SrGeP2O8 (C2/m), +2.4% biaxial strain in the (001) plane / HSE06 / energy at which optical absorption first reaches 10 per micrometre: 7.189 eV / R at 589 nm: 5.792 % / real part of the complex refractive index at 589 nm: 1.634 / k at 589 nm: 0.000 / real part of the complex refractive index at 193 nm: 1.835 / k at 193 nm: 0.005
alpha-TeO2 (P41212), +2% biaxial strain in the (001) plane / LAK / energy at which optical absorption first reaches 10 per micrometre: 3.887 eV / R at 589 nm: 15.51 % / real part of the complex refractive index at 589 nm: 2.300 / k at 589 nm: 0.000 / real part of the complex refractive index at 193 nm: 1.895 / k at 193 nm: 1.391 [observed: unstrained TeO2 (paratellurite, P41212): refractive index 2.41 (single crystal)]
BiF3 (Cmcm) / r2SCAN+D3(BJ) / energy at which optical absorption first reaches 10 per micrometre: 5.895 eV / R at 589 nm: 9.491 % / real part of the complex refractive index at 589 nm: 1.891 / k at 589 nm: 0.000 / real part of the complex refractive index at 193 nm: 3.102 / k at 193 nm: 0.923 [observed: BiF3 (cubic, Fm-3m): refractive index 1.74 (at 589 nm)]
ZnGeP2 (Pmn21) / r2SCAN+rVV10 / energy at which optical absorption first reaches 10 per micrometre: 1.967 eV / R at 589 nm: 36.68 % / real part of the complex refractive index at 589 nm: 3.991 / k at 589 nm: 0.549 / real part of the complex refractive index at 193 nm: 1.641 / k at 193 nm: 2.687 [observed: ZnGeP2 (chalcopyrite, I-42d): refractive index 3.09]
KAuSe2O8 (P-1), on the lattice of KAuS2O8 / HSE06 / energy at which optical absorption first reaches 10 per micrometre: 4.342 eV / R at 589 nm: 11.41 % / real part of the complex refractive index at 589 nm: 2.020 / k at 589 nm: 0.000 / real part of the complex refractive index at 193 nm: 2.243 / k at 193 nm: 0.817
Al3B3N3SbP2 (P31m), +0.75% biaxial strain in the (0001) plane / DD-r2SCANH / energy at which optical absorption first reaches 10 per micrometre: 3.377 eV / R at 589 nm: 23.82 % / real part of the complex refractive index at 589 nm: 2.905 / k at 589 nm: 0.049 / real part of the complex refractive index at 193 nm: 2.495 / k at 193 nm: 1.726
Ti4Co3IrP4 (P-43m), on the lattice of Ti4Co3IrAs4 / GW (G0W0 from HSE06) / energy at which optical absorption first reaches 10 per micrometre: 2.807 eV / R at 589 nm: 40.32 % / real part of the complex refractive index at 589 nm: 4.479 / k at 589 nm: 0.001 / real part of the complex refractive index at 193 nm: 1.978 / k at 193 nm: 2.076
AlB3N3P (P-6m2) / r2SCANh / energy at which optical absorption first reaches 10 per micrometre: 3.166 eV / R at 589 nm: 19.70 % / real part of the complex refractive index at 589 nm: 2.596 / k at 589 nm: 0.023 / real part of the complex refractive index at 193 nm: 2.352 / k at 193 nm: 1.023